Interstitial O in monoclinic HfO2 (space group P21/c) (net spin 0 μB at charge 0 and 1 μB at charge -1) was studied in r2SCAN meta-GGA (remark: a lower electronic state was found; one charge is never the lowest (negative U); one vibration describes it poorly; from an extrapolated curve; such barriers missed their lab check, and real ones can be far lower), where its Marcus activation energy for electron capture by the defect in charge state 0 equals 0.00 eV.